Computed values

hybrid DFT (HSE06) predicts that an extra hydrogen atom in an interstitial position near the boundary between Al₂O₃ (amorphous) and In₂O₃(001) (bixbyite) (1.2 Å from interface 1 in a-Al₂O₃, bonded to 1 O for q = +1 and to 2 In for q = -1) (remark: one site in one model; one charge is only metastable; its depth differs with its charge; this method missed its lab check) has an ε(+1/-1) − E_VBM of bixbyite In₂O₃ of 3.81 eV, a transition level below conduction band of bixbyite In2O3 (+1/-1) of -1.21 eV, an E_t − E_v (+1/-1), a-Al₂O₃ of 3.93 eV and an E_CBM(a-Al₂O₃) − ε(+1/-1) of 1.50 eV.